First-principles data

compound	space group	system	functional	surface energy σ [J/m2]
Sc3In2Te6	C2/m	(110) surface, 11.9 Å film	PET-OMat-S (machine-learned potential)	0.31